First-principles data

WC-type NbN(112̄0) (film thickness 7.3 Å) was studied in rev-vdW-DF2 (remark: doubtful: it includes the strain energy of another functional's geometry), where its specific surface energy equals 3.32 J m⁻².

Within r²SCAN+rVV10, NiAl₅(001) in P2/m, monoclinic (film thickness 6.5 Å) (remark: doubtful: it includes the strain energy of another functional's geometry) is found to have a specific surface energy of 1.12 J m⁻².

The neutral titanium vacancy (V_Ti) in HfZr₂Ti₂N₅ in C2/m, monoclinic (30-atom cell, chemical potentials of the pure elements) was studied in r²SCAN, where its formation enthalpy equals 2.23 eV.

Within PET-MAD-S 1.6 (machine-learned potential), SnSi₂CGe₂ in Imm2, orthorhombic is found to have a Voigt–Reuss–Hill shear modulus of 52.19 GPa and a Young's modulus E in the Hill approximation of 132.1 GPa.

Within rev-vdW-DF2, a sheet of Nb3MoS8 in Cm (2 layers) is found to have a vacuum work function of 6.25 eV.

Within LAK, a neutral zirconium-on-titanium antisite defect (Zr_Ti) in ZrTi₃N₄ in Pm3̄m, cubic (32-atom supercell) is found to have an electronic density of states near the Fermi level (within about 0.4 eV) of 0.397 states/eV per atom.

Within PBEsol, TiNbO₄ in Cmmm, orthorhombic is found to have a formation enthalpy of -2.91 eV atom⁻¹.

Within PBEsol, Ti₂TaNbV₂N₆ in C2, monoclinic is found to have a calculated band gap of 0.00 eV.

The (11-20) surface of K2ClBr in R-3m (4.4 Å film) was studied in PBE, where its ionization potential equals 5.78 eV.

Within PBE+D3(BJ), a two-dimensional (2D) nanosheet of In₂SeS in C2/m, monoclinic (1-layer slab) is found to have a formation enthalpy of -0.37 eV atom⁻¹.

Within PBE+D3(BJ), InGaO₃(0001) in R3̄, rhombohedral (film thickness 9.4 Å) is found to have an electron affinity χ of 4.80 eV.

Within PBEsol, the (100) surface of HfO2 in P42/nmc (3.6 Å film) is found to have an ionization potential of 6.18 eV.

Within revPBE, the (10-10) surface of LuF3 in P-3m1 (6.7 Å film) (remark: doubtful: it includes the strain energy of another functional's geometry) is found to have a specific surface energy of 0.11 J m⁻².

Within PBE, a neutral sulfur-on-molybdenum antisite defect (S_Mo) in WMoS₂Se₂ in P3m1, trigonal (24-atom cell, chemical potentials of the pure elements) (remark: doubtful: it includes the strain energy of another functional's geometry) is found to have a formation enthalpy of 6.00 eV.

AgIn(100) in C2/m, monoclinic (film thickness 12.2 Å) was studied in vdW-DF-C09 (remark: doubtful), where its electronic density of states near the Fermi level (within about 0.2 eV) equals 0.324 states/eV per atom.

Mg₂PCl(112̄0) in P6̄m2, hexagonal (film thickness 11.2 Å) was studied in r²SCAN+rVV10, where its ionization potential equals 5.12 eV.

Within r²SCAN, indium replacing zinc (In_Zn) in C15 ZrZn₂ in Fd3̄m, cubic (1/16 substitution) is found to have a ΔE_sub of 0.06 eV.

Within PBEsol, Ag(111) (film thickness 14.4 Å) is found to have an electronic density of states near the Fermi level (within about 0.2 eV) of 0.292 states/eV per atom.

Al2PAs in P3m1 was studied in PBE (remark: doubtful: it includes the strain energy of another functional's geometry), where its formation enthalpy equals -0.56 eV atom⁻¹.

A neutral Ga vacancy in GaAlN2 in P3m1 (36-atom cell) was studied in LDA, where its total spin moment per cell equals 3 Bohr magnetons and its maximum atom-resolved spin moment equals 0.661 Bohr magnetons.

Within PBEsol, Sb substituting for Hg in CdHgSSe in R3m (under -1.5% of biaxial strain in the (0001) plane (on the ordered crystal's own axes), 1 in 7) is found to have a ΔE_sub of 1.47 eV.

Within r²SCAN, Ta₂F in Fmmm, orthorhombic is found to have an a-axis lattice constant of 3.373 Å, a unit cell dimension b of 4.312 Å and a unit-cell parameter c of 13.17 Å.

Within PBEsol, Au₃Cu(111) in Pm3̄m, cubic (film thickness 6.9 Å) is found to have a vacuum work function of 5.25 eV.

A two-dimensional (2D) nanosheet of WMo₂Re₂S₁₀ in Cm, monoclinic (1-layer slab) was studied in PBE, where its electron affinity χ equals 4.29 eV.

Within HSE06@PBE, ilmenite-type NaNbO₃ in R3̄, rhombohedral is found to have a calculated band gap of 6.06 eV. Measurements on NaNbO3 (Pbcm) find a band gap of 3.4 eV (photoconductivity).

Within PET-OMAD-S (machine-learned potential), GeTiO₄ in Cmmm, orthorhombic is found to have an average volume per atom of 9.9 A^3/atom.

A neutral B vacancy in K3B2Nb3O12 in P-62m (40-atom cell) was studied in PBE (remark: doubtful: the moment doesn't fit the electron count, so bands are partly filled on this k-mesh), where its total spin moment per cell equals 1.222 Bohr magnetons and its maximum atom-resolved spin moment equals 0.072 Bohr magnetons.

SnC in P3m1 was studied in PET-OMat-S (machine-learned potential), where its average volume per atom equals 16.9 A^3/atom.

A slab model of the (100) surface of NaZnSb (about 9 Å thick, with magnesium in place of the outermost zinc) was studied in PBEsol, where its electron affinity χ equals 3.20 eV.

ZrTi₃SO₇ in Cm, monoclinic was studied in PBEsol, where its average volume per atom equals 13.0 A^3/atom.

Within HSE06@PBE, AlAs(110) (film thickness 10.0 Å) is found to have a calculated direct band gap of 1.948 eV. In the lab, bulk AlAs (cubic, F-43m) shows a smallest direct gap of 2.95 eV.

Within SevenNet-0 (machine-learned potential), oxygen replacing nitrogen (O_N) (site 6 of 6) in In₅AlN₆ in P3m1, trigonal (1/18 substitution) is found to have a ΔE_sub of -2.58 eV.